DFT results

According to DFT (PBEsol), monoclinic CdZn2O3 (space group Cm) has an average volume per atom of 13.2 Å³/atom. According to DFT (PBEsol), trigonal ordered Hg0.5Zn0.5O (space group P3m1) has a lattice parameter a of 3.325 Å, a c of 17.71 Å, a density of 8.754 g/cc and an average nearest-neighbor distance of 2.019 Å.